DFT results

formula & space group & functional & E$_{form}$ [eV atom⁻¹] \\
\hline
Cu7Ag & C2/m & DFT (r2SCAN) & 0.1 \\
K$_{2}$Tl(HF$_{2}$)F$_{4}$ & P-1, triclinic & DFT (r2SCAN) & -2.4 \\
rubidium uranium iodide (Rb2UI6) & P21/c, no. 14 & r2SCAN+U & -1.4 \\
BiCdI & P2$_{1}$/m, monoclinic & r2SCAN+rVV10 & -0.3 \\
Ba$_{2}$BiUS$_{6}$ & C2/m, monoclinic & r2SCAN+rVV10 & -1.7 \\
ScNiPd & C2/m, monoclinic & DFT (r2SCAN) & -0.6 \\
Rh$_{2}$TiIn & P4/mmm, tetragonal & DFT (r2SCAN) & -0.7 \\
Sc$_{3}$Co$_{2}$IrSn$_{3}$ & P-62m, hexagonal & DFT (r2SCAN) & -0.5 \\
CsRb$_{3}$Np$_{2}$S$_{6}$ & C2/m, monoclinic & r2SCAN+rVV10 & -1.7 \\
potassium lead hexanitrocuprate(II) (K$_{2}$PbCu(NO$_{2}$)$_{6}$) & Fmmm, orthorhombic & r2SCAN+U & -0.7 \\
Sc$_{2}$MgIn & Cmcm, orthorhombic & DFT (r2SCAN) & -0.4 \\
Ba$_{2}$NpF$_{8}$ & C2/m, monoclinic & DFT (r2SCAN) & -4.1 \\